Task: estimate the r²SCAN result for the (001) surface of orthorhombic Ba2SiO4 (space group Pnma).
Answer: valence band maximum below the vacuum level 3.93 eV